DFT results

crystal	symmetry	system	method	remark	result
production of OH⁻ plus Re(OH) by dissociative attachment of a free electron to vapor-phase Re(OH)2	-	-	CCSD(T)//ωB97X-D3(BJ)	not checked against measurements; a ground state's spin is unsure	Eth (thermochemical, 0 K) 2.72 eV
gaseous NH2F⁺	-	doublet, cation of: fluoroamine	ωB97X-D3(BJ)	-	central atom–ligand distance d(N–H) 1.030 Å; N–F interatomic distance 1.273 Å; F-N-H bond angle 116 °; θ(H–N–H) 129 °
HfCl4 adsorbed on bare θ-TaN(0001), ending in Ta	-	coverage 1.12 per nm², reacted: split into HfCl2 (on Ta) and 2 × Cl (on Ta), 2 Hf-Cl bonds opened	rev-vdW-DF2	the same calculation in r2SCAN+rVV10 missed its lab check; the surface is metastable, as it has a lower form; other products may be lower	adsorption energy of the reacted state relative to the gas-phase molecule (negative if exothermic) -3.83 eV
gaseous BF2I	-	name: difluoroiodoborane	ωB97M-V//ωB97X-D3(BJ)	not checked against measurements	EA_adiab 0.24 eV; anion VDE 1.84 eV
gas-phase dissociation SiH2(OiPr)⁻ → SiH2⁻ + OiPr	-	-	ωB97M-V//ωB97X-D3(BJ)	not checked against measurements	E_diss at 0 K 4.04 eV
dissociation of adsorbed H2O into adsorbed OH and H on Si/Ti-terminated C54 TiSi2(131) (a < b < c setting)	-	-	rev-vdW-DF2	this method missed its lab check	forward barrier Ea,fwd, referenced to the adsorbed reactant 0.48 eV; TS energy vs. gas-phase reactant -0.64 eV
the gas-phase ion-pair formation e⁻ + FeMe → Fe⁺ + CH3⁻ + e⁻	-	-	ωB97M-V//ωB97X-D3(BJ)	not checked against measurements; unsure, as CCSD(T) disagrees; a ground state's spin is unsure	Eth (thermochemical, 0 K) 9.91 eV
cubic Al	Fm-3m, no. 225	exchange of a solute Nb atom with a neighboring Al vacancy, hop length 2.83 Å, hop vector (0, 0.5, 0.5) in units of the lattice vectors a, b, c	LAK + a wind-force scattering model	the same calculation in r2SCAN missed its lab check	electron-wind coefficient K = Z*_wind ρ for current along the jump (negative for a push along the electron flow) -1215 uOhm cm
the gas-phase dissociation RhCp(CO)(PMe3) → Rh(CO)(PMe3) + Cp	-	-	ωB97M-V//ωB97X-D3(BJ)	not checked against measurements	bond dissociation energy (BDE) at 0 K 3.60 eV
2 QL α-In2Se3 film (AcBbA BcCaB from bottom to top, four-coordinate sides face to face)	-	under a normal load of 1 GPa, stacking sequence read from the bottom, uppercase = anion	HSE06-D3(BJ) on r2SCAN+rVV10 geometries	not checked against measurements; a layer's own planes slip at some shifts, so it may keep its form only by symmetry	potential step (top vacuum minus bottom vacuum) -0.1 mV
breaking of the zinc–oxygen bond by aqueous OH⁻ in the Zn(OH)(H2O)2–OZn(OH)(H2O)2 cluster model of indium, gallium, zinc or tin oxide (for example IGZO or ITO)	-	hydrolysis reaction, 3 additional explicit waters, etchant concentration 1 mol/L	PBE0-D3(BJ)/SMD//B3LYP-D4	this method missed its lab check; the change with temperature is unreliable; the metal has fewer neighbors than in many solids, so may react far more easily than its film; the metal may hold too few waters; ωB97M-V's barriers on metals are below measured ones; forms with a further bridge, which can be much lower, were left out	per-bond log10 TST rate (rate in s⁻¹) for 1 M etchant at T = 80 °C 6.0
saddle point for WCl5 + SiH3NHSiH3 → W(N(SiH3)2)Cl4 + HCl on the gas-phase potential energy surface	-	doublet path; second reactant: a molecular model of an imide bridge; surface modeled: silicon nitride	ωB97X-V	-	H-Cl distance (forming bond) 1.44 Å; Mayer bond order (MBO) of the H–Cl bond being formed 0.66
aqueous cleavage of the Si-O bond of Si(OH)-O at a corner of the cube Si8O12, whose other corners bear H (a cluster model of SiO2) by F⁻	-	3 additional explicit water molecules, 1 M etchant, associative mechanism	ωB97M-V/SMD//B3LYP-D4	this method missed its lab check; the change with temperature is unreliable; B3LYP-D4 and ωB97M-V disagree, so the saddle may be misplaced	Gibbs energy of activation at 80 °C taken as the largest increase from the reactants or any preceding minimum 122.8 kJ mol⁻¹; per-bond log10 TST rate (rate in s⁻¹) for 1 M etchant at T = 80 °C -5.3
dried amorphous SiO2, with strained, exposed Si and 1.4 free OH per nm²	-	reaction [C6H5N]H* + MoCl5 → [C6H5N]MoCl4* + HCl at a full inhibitor layer of aniline (bound by aniline → C6H6N* + H*; 1.4 per nm²), 1.45 nm² cell, gas at 10 Pa	transition-state theory on HSE06-D3(BJ)//r2SCAN+rVV10	not checked against measurements; its electronic state is in doubt; one patch of a glass that a learned potential made; the slab has a lower form; with estimated vibrations	log10 of the site-normalized net reaction rate in s⁻¹ at 250 °C, with competing channels neglected -7.2; log10 of the site-normalized net reaction rate in s⁻¹ at 400 °C, with competing channels neglected -5.7; log10 of the site-normalized net reaction rate in s⁻¹ at 550 °C, with competing channels neglected -4.7
CH2C(O)CHC(CH)O adsorbed on the Mo(321) surface	-	-	rev-vdW-DF2	-	net charge of the adsorbed species by Bader analysis -2.35 e; Δφ on adsorption at 1.11 nm² per adsorbate -0.16 eV; harmonic ν_max of the adsorbate 3063 cm-1
Br-adsorbed Cu(100) (θ = 1.0 Br/nm², initially adsorbate-free surface)	-	removal of one surface atom as Cu(g), 1.01 nm² slab cell	RPBE//r2SCAN+rVV10	not checked against measurements; an upper bound	E_rem, lowest value among the sites found, any ligands sourced from the surface 3.29 eV